wurtzite GaN, interstitial iron, q = +2, 4 unpaired spins by DFT (r2SCAN) → radial distance R of the 3 nearest N atoms from Fe 1.93 Å, harmonic iron–nitrogen stretch constant for the 3 closest nitrogen atoms 9.1 eV/Å², radial distance R of the 3 nearest Ga atoms from Fe 2.41 Å, harmonic iron–gallium stretch constant for the 3 closest gallium atoms 7.4 eV/Å², 4th to 6th shortest Fe–Ga interatomic distance 2.49 Å, bond-stretching force constant k between Fe and its 4th through 6th closest Ga atoms 5.1 eV/Å²